Simulation summary

Formula  Case  Functional  Remark  Filled Kohn-Sham level of H relative to the conduction band minimum (charge -1) [eV]
hydrogen interstitial (H_i) in amorphous In-Si oxide with In:Si = 14:1  3 sites averaged, 1 In around the site  DFT-HSE06  a learned potential made the glass; probably too shallow; leaves out levels buried in the valence band  -1.46
hydrogen interstitial (H_i) in amorphous In-Hf oxide with In:Hf = 5:1  site-averaged value  DD-PBE0  a learned potential made the glass; leaves out levels buried in the valence band, so may be too shallow  -2.66